Calculated properties

Q: What does B3LYP-D3(BJ) saddle energies with OrbMol vibrations in transition-state theory and a hole-coating simulation give for GeMe2(OMe)2, 450 °C?
A: The common logarithm of the pressure–time product needed to coat the hole, in Pa·s is 5.22 and the log₁₀ of the coated fraction of the slower-reacting surface is -1.39.

Q: What does B3LYP-D3(BJ) saddle energies with OrbMol vibrations in transition-state theory and a hole-coating simulation give for SiMeCl2(NMe2), 400 °C?
A: The common logarithm of the pressure–time product needed to coat the hole, in Pa·s is 3.88.